{"formula": "monoclinic AlF₆Rh", "sg": "P2₁/c", "xc": "DFT-r2SCAN", "net magnetic moment μ [μ_B/atom]": 0.00}
{"formula": "tetragonal CsF₃K₂NbO₃Tl", "sg": "I4mm", "xc": "r²SCAN+rVV10", "net magnetic moment μ [μ_B/atom]": 0.00}
{"formula": "orthorhombic AlGaO₅Si", "sg": "Pnma", "xc": "DFT-r2SCAN", "net magnetic moment μ [μ_B/atom]": 0.00}
{"formula": "orthorhombic CdP₄Zn", "sg": "C222₁", "xc": "r²SCAN+rVV10", "net magnetic moment μ [μ_B/atom]": 0.00}
{"formula": "monoclinic Cs₈O₁₆TeW₃", "sg": "Pm", "xc": "DFT-r2SCAN", "net magnetic moment μ [μ_B/atom]": 0.00}
{"formula": "monoclinic Ca₂O₄Ru", "sg": "P2₁/c", "xc": "DFT-r2SCAN", "net magnetic moment μ [μ_B/atom]": 0.29}
{"formula": "orthorhombic B₂TiW", "sg": "Amm2", "xc": "DFT-r2SCAN", "net magnetic moment μ [μ_B/atom]": 0.00}
{"formula": "V2O5", "sg": "Fdd2", "xc": "DFT-r2SCAN", "net magnetic moment μ [μ_B/atom]": 0.00}
{"formula": "monoclinic F₈HfSn₂", "sg": "C2/m", "xc": "r²SCAN+rVV10", "net magnetic moment μ [μ_B/atom]": 0.00}
{"formula": "wurtzite GaAs", "sg": "P63mc", "xc": "r²SCAN+rVV10", "net magnetic moment μ [μ_B/atom]": 0.00}
{"formula": "triclinic AgGe₂₀N₄₀Zn₁₉", "sg": "P1", "xc": "DFT-r2SCAN", "remark": "the magnetic order is undecided", "net magnetic moment μ [μ_B/atom]": 0.01}
{"formula": "Sr6Mn2TiGe3O18", "sg": "P3m1", "xc": "DFT-r2SCAN", "net magnetic moment μ [μ_B/atom]": 0.00}